Simulation summary

| Compound | Space group | Method | Magnetization M [μ_B/atom] |
|---|---|---|---|
| VRhAs | Pnma | r2SCAN | 0.00 |